Computed values

clean W(110) surface, surface W atom (bonded to 10 W, and to O and Cu of the adsorbate; level with the adsorbate-free surface's top heavy atom) beside the adsorbed product of the step Cu(acac)2 → Cu(acac)* + acac*, adsorbed at a surface density of 0.88 × 10¹⁴ per cm²
functional: r²SCAN on r²SCAN+rVV10 geometries
remark: the product may have lower forms
ground-state QTAIM charge of W: 0.23 e
final-state Bader charge of W, including the core-hole charge: -0.35 e